Simulation summary

a free-standing (-111) film of 5 cation layers cut from monoclinic (P21/c) Hf0.5Zr0.5O2, Hf and Zr in alternate planes, at -1.5% biaxial strain, bare by r2SCAN+rVV10 (remark: not checked against measurements) => average bond length of 2-fold coordinated O at the surface with the higher vacuum level 1.97 angstrom, Bader charge averaged over O atoms bound to 2 cations on the face of higher vacuum level -1.21 e, average bond length of 3-fold coordinated O at the surface with the higher vacuum level 2.13 angstrom, Bader charge averaged over O atoms bound to 3 cations on the face of higher vacuum level -1.33 e, average bond length of 4-fold coordinated O at the surface with the higher vacuum level 2.18 angstrom, Bader charge averaged over O atoms bound to 4 cations on the face of higher vacuum level -1.36 e
SiF2CH3* → SiFCH3* + F* on Ru(0001) by rev-vdW-DF2 => breaking Si-F bond distance at the TS 2.47 angstrom, transition-state imaginary-mode wavenumber with immobile slab atoms, sign dropped 173 cm⁻¹, Bader charge on the adsorbate in the transition state (net) -0.25 e, zero-point vibrational energy correction to the forward reaction barrier -0.04 eV